- As$_{2}$Pd$_{3}$S$_{6}$ [P$\bar{3}$m1, No. 164]: rev-vdW-DF2 net magnetic moment 0.00 μB per atom